## GaInTe2 [Pm], 2D sheet, 2-layer
PET-OMAD-S+D3(BJ) (machine-learned potential) results
cleavage energy: 0.51 J/m²

## O3PbSn2 [P21/m], 2D sheet, thickness 1 layer
rev-vdW-DF2 results
cleavage energy: 0.41 J/m²